| Formula | Symmetry | Method | PBEsol orientation-averaged coefficient of linear thermal expansion α at 300 K in the full quasiharmonic approximation [ppm/K] | Proportion of the positive thermal expansion contribution cancelled by negative-Grüneisen phonons at 300 K in PBEsol [%] |
|---|---|---|---|---|
| OsTe2 | Pa-3 | DFT-PBEsol | 6.5 | 0.00 |